Calculated properties

Formula; System; Functional; Remark; Energy relative to the polar form [meV per 5-atom cell]
single-layer GaInS₂Se with the α-In₂Se₃ structure, layer sequence S–Ga–Se–In–S from the bottom; polar AbBaC arrangement at its own equilibrium lattice, where the polar form has its tetrahedrally coordinated metal below; r2SCAN+rVV10; not checked against measurements; -1.55